DFT results

PBEsol predicts that wurtzite GaN containing 50 at.% indium relative to total cations (no applied stress, one SQS realization with cell contents Ga24In24N48, uniformly poled (one domain)) (remark: not checked against measurements; the gap is narrow, which makes responses unsure) has an elastic constant C11 of 265 GPa, an elastic constant C12 of 116 GPa, an elastic constant C13 of 93 GPa, an elastic constant C33 of 284 GPa and an elastic constant C44 of 65 GPa.
DD-PBE0 on HSE06 geometries gives P on Si's site next to a vacancy of Si in 4H-SiC [P63mc] (4H polytype, charge 0, spin 3/2, on the hexagonal site of Si and the quasi-cubic site of Si, about Cs symmetry, nucleus: P with 4 C at 1.75 to 1.84 Å, part of the defect, 4.91 Å from the atom with the most spin) (remark: the isotropic part lacks core polarization) an A_iso(³¹P) of -13.1 MHz and a b(³¹P) (A∥ = a + 2b) of -0.33 MHz.
rev-vdW-DF2 gives CH3O adlayer on Si-terminated MnP-type RhSi(011) (b < a < c) (1.58 nm² of surface per periodic cell) (remark: not checked against measurements; the surface itself rearranges) an E_f/adsorbate (mean) at 6.3 per nm², gas references CH4, H2O and H2 of 0.01 eV, an E_f/adsorbate (mean) at 7.6 per nm², gas references CH4, H2O and H2 of 0.17 eV, an E_f/adsorbate (mean) at 8.8 per nm², gas references CH4, H2O and H2 of 0.32 eV and an E_f/adsorbate (mean) at 10.1 per nm², gas references CH4, H2O and H2 of 0.49 eV.
PBE0-D3(BJ)//ωB97X-D3(BJ) predicts that the gas-phase dissociative ionization e⁻ + CF3CH2OCF2CHF2 → CHF2CF2O⁺ (rearranged) + CF3CH2 + 2 e⁻ (parent molecule: 1,1,2,2-tetrafluoroethyl 2,2,2-trifluoroethyl ether) has a thermochemical reaction threshold ΔE(0 K) of 11.17 eV.
ωB97M-V without VV10//ωB97X-D3(BJ) predicts that gaseous RhOCl (name: chlorooxorhodium) (remark: not checked against measurements) has a static isotropic electronic polarizability α_iso of 7.87 Å³.
DD-r2SCAN gives the vacancy–Ge complex (v(N)–Ge(Si)) in beta-silicon nitride (3-fold Si-coordinated N site, mean distance 1.73 Å, total magnetic moment 1 μB for q = 0 and 0 μB for q = -1, metastable configuration for q = -1) (remark: such values missed their lab check) a Franck–Condon relaxation energy in charge state 0 after a vertical transition from charge state -1 of 1.16 eV, a dimensionless Huang–Rhys coupling constant S for the defect relaxing in charge state 0 from its charge -1 geometry of 30, an effective vibrational quantum ħΩ at charge 0 along the generalized coordinate Q between charge states 0 and -1 of 33 meV, a Franck–Condon relaxation energy in charge state -1 after a vertical transition from charge state 0 of 1.19 eV, a dimensionless Huang–Rhys coupling constant S for the defect relaxing in charge state -1 from its charge 0 geometry of 29 and an effective vibrational quantum ħΩ at charge -1 along the generalized coordinate Q between charge states 0 and -1 of 35 meV.
r2SCAN+rVV10 gives a freestanding (001)-oriented Hf0.5Zr0.5O2 thin film 2 cation layers thick, cut from the ferroelectric orthorhombic Pca2_1 phase (bulk polarization along c, layer-by-layer Hf/Zr ordering, no adsorbates, face labels follow the as-cut polarization) (remark: not checked against measurements; the film left that phase as it relaxed, and what it became depends on the search) a surface excess energy per unit area relative to the parent crystal, averaged over both sides of 1.632 J m-2, an energy measured from that of the bulk P21/c monoclinic structure of 1386.5 meV per cation and a vacuum level (VL) offset of the +P face with respect to the −P face of 0.00 eV.
PBEsol predicts that a Ru monomer on W(211) has a shortest distance to an W atom at the transition state of the lowest-barrier hop of 2.44 Å, an adatom z coordinate at the saddle point of the easiest hop, with the clean surface's topmost atom at z = 0 of 1.18 Å, a Bader partial charge at the lowest-barrier hop's transition state of -0.53 e and a magnitude of the adatom's Hirshfeld magnetic moment (spin only) at the easiest hop's transition state of 0.00 μB.
transition-state theory on rev-vdW-DF2//r2SCAN+rVV10 predicts that the reaction GeH3CH3(g) → GeH2CH3* + H* (dissociative adsorption) at the two atoms of one dimer (bare Si and bare Si) on otherwise hydrogen-covered silicon (001)-(2×1) surface (cell cross-section 2.36 nm² parallel to the surface) (remark: r2SCAN+rVV10 missed its lab check on barriers) has a log10(k/s⁻¹) from the adsorbed state at 800 °C of 10.5 and a log10(k/s⁻¹) from the adsorbed state at 1000 °C of 10.8.
r2SCAN+rVV10 predicts that ZrO2:Si (Pca2₁, Si on 6.25% of cation sites) (Zr30Si2O64 SQS (one configuration), (111) film strained biaxially by +1%, collective polarization reversal, anions crossing the cation planes, Pbcm-mediated) (remark: the polar phase is strongly distorted) has an average relative displacement of anions and cations on polarization reversal of 0.851 Å and a path-averaged dynamical charge of the anion of -2.02 e.
PBEsol ΔSCF on r2SCAN+rVV10 geometries predicts that an Al atom (in C2H6AlO; bonded to O and C, and to 2 O of the surface) of the adsorbed product of the step O-AlEt2* + H2O → O-AlEt(OH)* + C2H6 (earlier: AlEt3 monomer binds at O-H and loses Et as C2H6) on α-cristobalite SiO2 (101) with silanol number αOH = 4.9 nm⁻² (single silanols) (adsorbed at a surface density of 0.61 × 10¹⁴ per cm²) (remark: not checked against measurements; the product may have lower forms) has a XPS chemical shift of Al 2p3/2 relative to aluminum bonded to 3 C in gaseous triethylaluminum (TEA) of 0.51 eV.
r2SCAN ΔSCF on r2SCAN+rVV10 geometries gives a Zr atom (bonded to 3 N and 5 C, and to N of the surface) of intact adsorbed ZrCp(NMe2)3 on bare TiN(100) (coverage 0.86 per nm²) (remark: not checked against measurements; less sure for a transition metal in a compound) a core-level Zr 3d5/2 binding-energy shift (relative to Zr bonded to 3 N and 5 C in gaseous ZrCp(NMe2)3, after adding the adsorbate-free surface's work function) of -1.90 eV, an initial-state part of the Zr 3d5/2 shift (relative to Zr bonded to 3 N and 5 C in gaseous ZrCp(NMe2)3, after adding the adsorbate-free surface's work function) of 1.24 eV and a final-state (screening) part of the Zr 3d5/2 shift (relative to Zr bonded to 3 N and 5 C in gaseous ZrCp(NMe2)3, after adding the adsorbate-free surface's work function) of -3.14 eV.
PBEsol predicts that monoclinic (P21/c) ZrO2 with Al on 6.25% and Ce on 3.12% of cation sites and compensating vacancies on 1.56% of O sites (zero stress, one Zr29Al2CeO63 special quasirandom structure (SQS)) (remark: not checked against measurements) has an E − E_Pca2_1 of -42.2 meV per formula unit.
r2SCAN predicts that InP (F-43m) with S on 3.7% of the P sites (7.3×10²⁰ cm⁻³) (periodic array of neutral dopants, at the undoped r2SCAN+rVV10 lattice) (remark: not checked against measurements; rough, as the carriers share unlike valleys) has a mean lattice strain Δa/a on cell relaxation of 0.217 %, a dopant lattice expansion coefficient β = (Δa/a)/N of 2.98 Å³ and a theoretical Eg(strained) − Eg(unstrained) for the dopant-induced lattice strain alone of -0.038 eV.
optB86b-vdW gives a parallel bilayer of SnS2 on GaSe in AbbA AbC stacking (site order bottom to top, uppercase = anion, coherently strained layers) (remark: not checked against measurements) a potential step ΔV (upper minus lower vacuum) of -48.1 mV.
r2SCAN predicts that interstitial H near the interface of amorphous Al2O3 on β-Ga2O3(-201) (0.0 Å into the β-Ga2O3 from interface 2, bonded to 1 O at charge +1, bonded to 1 Ga at charge -1, Fermi level at the VBM of β-Ga2O3, against H2 molecules) (remark: one site in one model; the H stays a proton, with its electrons on the stack's own atoms; not checked against measurements) has a formation energy (q = 0) of 1.58 eV.
DD-RSH-CAM gives interstitial Co in hexagonal boron nitride (remark: a lower state may be missing; less sure for a partly filled d or f shell; this method missed its lab check) an E(+2/+1) - E_VBM of 1.88 eV, an E_CBM - E(+2/+1) of 4.85 eV, an E(+1/0) - E_VBM of 5.84 eV, an E_CBM - E(+1/0) of 0.89 eV, an E(0/−1) - E_VBM of 6.42 eV and an E_CBM - E(0/−1) of 0.31 eV.
r2SCAN ΔSCF gives an O atom (of a hydroxyl; neighbours Ga at 1.96 Å (which has 5 O), Ga at 1.99 Å (5 O); H at 0.982 Å; 0.98 Å from the defect) at interstitial H (charge -1; as a hydroxyl; nearest metals Ga at 2.6 Å, Zn at 2.6 Å, Ga at 2.7 Å, Zn at 2.7 Å and In at 3.0 Å) in a-InGaZnO4 model prepared by cooling at 270 K/ps (remark: a learned potential made the glass; it may ionize in a larger cell; metals trap two of the electrons, and in HSE06 such forms are almost never as stable as charge +1; includes a lasting rearrangement of the glass; without the cell's charged background, about 0.2 eV higher per unit of positive charge) a core-electron binding energy shift ΔCEBE of O 1s from the O mean in the defect-free film of 0.93 eV.
PBEsol + Boltzmann transport with a constant mean free path predicts that CoSi2Y [Cmcm, orthorhombic] (r2SCAN-optimized geometry with lattice parameters c < a < b) (remark: the same calculation in r2SCAN missed its lab check; so anisotropic that a polycrystal's value can lie far from the mean) has a low-field Hall coefficient R0 for H ∥ a at T = 295 K of 2.80 ×10⁻¹⁰ m³/C, an ordinary RH at 295 K (H ∥ b, low-field limit, negative if electron-like) of 0.497 ×10⁻¹⁰ m³/C, a low-field ordinary Hall coefficient RH at 295 K for B ∥ c of 2.07 ×10⁻¹⁰ m³/C and a 295 K ordinary Hall coeff. (low field, avg. over directions, − for electrons, + for holes) of 1.79 ×10⁻¹⁰ m³/C.
transition-state theory on r2SCAN+rVV10 (no better than guessing on published processes) gives the initial uptake of tetrakis(dimethylamido)hafnium after the inhibitor iodoethane (100 Pa; a layer with a one-molecule gap in each cell wherever it stays) on clean W(110) vs. amorphous HfO2 with 6.7 OH/nm² (precursor pressure at the surface 10 Pa) (remark: this method missed its lab check on sticking probabilities; first steps on ideal surfaces, not a film's selectivity; one patch of a glass that a learned potential made; the limits are for a further step that takes 1 s or no time; this approach missed its lab check on selectivity; uptake on HfO2 may be too low; uptake on W(110) may be too high) a lower bound on the uptake rate on W(110) relative to that on HfO2 at 350 °C, as log10 of -7.4 and a log10(uptake rate on W(110) / uptake rate on HfO2) at 350 °C, upper limit of -6.0.
r2SCAN with HSE06 band edges + a hydrogenic model with r2SCAN's band mass gives interstitial K in corundum-type gallium(III) oxide (remark: a lower state may be missing; the host's gap may be too narrow) an E(+1/0) - E_VBM of 4.62 eV and an E_CBM - E(+1/0) of 0.02 eV.
a collision-limit estimate on ωB97M-V//PBE0-D3(BJ) with Lindemann falloff predicts that the gas-phase reaction MoO2F → MoOF + O (remark: not checked against measurements) has an upper-limit log10 k (k in s⁻¹) at 300 °C with 100 Pa of N2 as bath gas of -40.0.
r2SCAN-D4//ωB97X-D3(BJ) gives the gas-phase dipolar dissociation e⁻ + AgCl(N2) → AgCl⁻ + N2⁺ + e⁻ (remark: not checked against measurements) a thermochemical reaction threshold ΔE(0 K) of 14.58 eV.
rev-vdW-DF2//r2SCAN+rVV10 predicts that the reaction N-H* + HfCl4 → N-HfCl3* + HCl (first ligand exchange) on GaN(10-10), with one NH2 on each top Ga and one H on each top N (0.99 nm² cell) (remark: not checked against measurements) has an E_ads of the unreacted molecule (negative = bound) of -2.06 eV, a net reaction energy including product desorption, from separated reactants to separated products of -0.05 eV, a best-site reaction energy including product desorption, from separated reactants to separated products (best of the sites found) of -0.48 eV, a product-complex energy relative to the separated reactants (products adsorbed, not yet desorbed) of -1.64 eV and an E_des (product) of 1.59 eV.